DFT results

Pd2InAl (P4/mmm) / MVS (remark: doubtful) / mean Fermi velocity ⟨v_F⟩: 8.599 10⁵ m/s
InAlS3, P substituting for S (site 1 of 3) in a sheet, 1 in 24 / HSE06 / calculated widest DOS gap near the Fermi level E_F: 1.834 eV / calculated electronic gap between occupied and empty levels: 1.834 eV / net spin magnetisation per cell: 1 μB / max. atomic spin moment m_s: 0.385 μB
V15Pt (Pm-3m), neutral Pt-on-V antisite (site 1 of 4), 32-atom cell / HSE06 / mean density of states in a window of roughly ±0.4 eV centred on E_F: 0.875 states/eV per atom
Sc₄Ru₃Rh (Fmmm, orthorhombic) / r2SCAN / mean density of states in a window of roughly ±0.4 eV centred on E_F: 0.626 states/eV per atom
CdZn2S3 (P31m), (10-10) surface, 5.8 Å film / r2SCAN+D3(BJ)-ATM / E_vac − E_VBM: 6.20 eV
AgCuHgGeSe₄ (I4̄, tetragonal), Ga at the Hg position, 1 in 4 / HSE06 / calculated electronic gap between occupied and empty levels: 0.000 eV
Ba₂SrTaO₆ (C2/m, monoclinic), (010) face, 12.1 Å film / HSE06 / calculated band gap: 0.00 eV
Sc₆Sn₂O (P3̄m1, trigonal), (0001) face, 20.4 Å film / HISS / calculated band gap: 0.00 eV
TiNbRu₃Al (Amm2, orthorhombic), (010) face, 8.6 Å film / PBEsol / work function: 4.67 eV
TiV₃O₆ (R3m, rhombohedral), Co at the vanadium position (site 1 of 3), 1 in 9 / PBEsol / mean density of states in a window of roughly ±0.4 eV centred on E_F: 0.423 states/eV per atom / spin polarization near E_F: 13.50 % / net spin magnetisation per cell: 2.985 μB / max. atomic spin moment m_s: 1.762 μB
Zn3SSeTe (Imm2), (100) surface, 8.1 Å film / HSE06 / CBM depth below vacuum: 3.39 eV
MnNiSn (F4̄3m, cubic), (110) face, 4.1 Å film / LDA / mean density of states in a window of roughly ±0.2 eV centred on E_F: 0.878 states/eV per atom / max. atomic spin moment m_s: 4.224 μB
Sc2CuS (Cmcm), (001) surface, 11.2 Å film / HSEsol (remark: doubtful: it includes the strain energy of another functional's geometry) / surface energy σ: 1.38 J m-2
Ga₃Al₂N₂P₃ (Cm, monoclinic), (010) face, 3.6 Å film / r2SCAN / calculated minimum direct band gap: 2.745 eV
MgCoNi₂N (P4/mmm, tetragonal) / vdW-DF2 / atomic volume: 11.8 A^3/atom
Ti₂ZnO (Cmcm, orthorhombic), (001) face, 6.2 Å film / v2-sregTM / work function: 3.69 eV
LiBaBi (P63/mmc), (11-20) surface, 12.4 Å film / HSE06 / mean nearest-neighbour (NN) spacing: 3.035 Å / film thickness measured between the outermost atomic centers: 10.02 Å / shortest nearest-neighbor distance: 2.684 Å
Rb₂CaCdF₆ (Fm3̄m, cubic), In at the Cd position, 1 in 4 / DD-RSH-CAM / calculated widest DOS gap near the Fermi level E_F: 7.001 eV / calculated electronic gap between occupied and empty levels: 3.351 eV / net spin magnetisation per cell: 1 μB / max. atomic spin moment m_s: 0.293 μB
Ba₂Au₃Si (Pmm2, orthorhombic), Zn at the Au position (next to 2 Si), 1 in 12 / r2SCAN / energy of substitution: 0.66 eV
K2PbSSe (P21/m), (010) surface, 10.8 Å film / HSE06 / calculated band gap: 2.11 eV
Sn₄PtS₈Se₂ (Cm, monoclinic), sheet, 1 layer / r2SCAN+D3(BJ)-ATM / cleavage energy: 0.23 J m-2
orthorhombic CuSe, I at the Se position (4-fold site), 1 in 18 / MS-PBEl (remark: doubtful: it includes the strain energy of another functional's geometry) / energy of substitution: 0.56 eV
Au₃InSbBi (P2₁/m, monoclinic), (010) face, 8.2 Å film / GAM / mean density of states in a window of roughly ±0.2 eV centred on E_F: 0.356 states/eV per atom
NaIBr₂ (P6₃/mmc, hexagonal), (112̄0) face, 11.5 Å film / HSE06 / CBM depth below vacuum: 4.18 eV
Sr₂CuOsO₆ (I4/m, tetragonal), (100) face, 10.7 Å film / r2SCAN / mean nearest-neighbour (NN) spacing: 1.980 Å / film thickness measured between the outermost atomic centers: 11.12 Å / shortest nearest-neighbor distance: 1.712 Å
Mo₃MnAl₂C₂ (Cm, monoclinic) / PET-OMat-S (machine-learned potential) / atomic volume: 12.8 A^3/atom
V₈Cr (I4/mmm, tetragonal) / HSE03 / calculated band gap: 0.00 eV
Ir₂ZnGa (P4/mmm, tetragonal), neutral O at an interstitial site, 32-atom cell / r2SCAN / mean density of states in a window of roughly ±0.4 eV centred on E_F: 0.293 states/eV per atom
La8P3NTe4 (R-3m), neutral Te interstitial, 32-atom cell / HISS / mean density of states in a window of roughly ±0.4 eV centred on E_F: 0.250 states/eV per atom
SrHfP₂O₈ (C2/m, monoclinic), As at the P position, 1 in 6 / PBEsol0 / calculated widest DOS gap near the Fermi level E_F: 7.238 eV / calculated electronic gap between occupied and empty levels: 7.238 eV
scheelite HfGeO₄ / HSEsol / calculated widest DOS gap near the Fermi level E_F: 6.069 eV / calculated electronic gap between occupied and empty levels: 6.069 eV
AgAl7 (P4/mmm), neutral Al vacancy (site 4 of 4), 32-atom cell / LDA / mean density of states in a window of roughly ±0.4 eV centred on E_F: 0.382 states/eV per atom